Calculated properties

Au3TaS4 (P-43m); r2SCAN; Poisson's ratio (Hill average): 0.286; longitudinal speed of sound in a polycrystal: 2.939 km/s; transverse speed of sound in a polycrystal: 1.609 km/s; elastic Debye temperature: 180.1 K
Pd4AuCu (P4/mmm); HSE06; density of states within about 0.2 eV of the Fermi level: 0.574 states/eV per atom
(100) CoPt3 surface (I4/mmm), d_slab = 5.7 Å; HSE06; work function: 5.14 eV
La2Fe2CSi2 (C2/m); r2SCAN; density of states within about 0.4 eV of the Fermi level: 0.488 states/eV per atom; shear modulus (Hill average): 57.35 GPa; Young's modulus (Hill average): 144.5 GPa; Poisson's ratio (Hill average): 0.260; longitudinal speed of sound in a polycrystal: 5.380 km/s; transverse speed of sound in a polycrystal: 3.063 km/s
Pb2SeTe (Pm), As_Te center (site 2 of 3), sublattice concentration 1/6; r2SCAN (remark: doubtful); substitution energy: 1.23 eV
Po2Bi2S (R-3m), two-dimensional (2D) nanosheet, 1L; HSEsol; ionization energy: 5.29 eV
WTiMo2S8 (P3m1), Nb substituting for Mo (site 1 of 2), 1 in 6; HISS; density of states within about 0.4 eV of the Fermi level: 0.103 states/eV per atom
Mg3PdAu (Cmcm); PET-OMat-S (machine-learned potential); lowest optical phonon at the zone centre (negative if imaginary): 34.47 cm⁻¹
1T-PtS2, Fe_Pt center, with 5.56% iron; r²SCAN+rVV10; lattice constant a: 3.553 Å; lattice constant c: 4.977 Å; mean distance from the doped site to its 6 nearest neighbours: 2.308 Å; change in volume per atom: -2.880 %
SnZnTe2 (P63mc); PBEsol+D3(BJ); formation energy: -0.05 eV per atom
CoCuAl (P21/m), V_Co[0] center, 24-site supercell, all Δμ = 0 relative to the elemental phases; PBEsol; formation energy: 0.90 eV
InGaAlSb3 (Amm2); HSE06 (remark: doubtful: it includes the strain energy of another functional's geometry); formation energy: 0.02 eV per atom
V3Mo3Sn2 (R32), Vac_Mo[0] center, simulation box of 32 atoms; r²SCAN+SOC; density of states within about 0.4 eV of the Fermi level: 0.694 states/eV per atom
(110) CsRbTe3 surface (Cmc21), d_slab = 6.8 Å; AM05; electron affinity: 2.43 eV
Bi2InSb3Te9 (P3m1), Sn_Bi center (site 1 of 2), sublattice concentration 1/6; TASK; theoretical widest gap near the Fermi level: 0.206 eV; theoretical gap between filled and empty levels: 0.000 eV
LaCoGeN (P4/nmm), (100) surface, 9.6 Å film; r²SCAN+rVV10; surface energy: 1.85 J/m²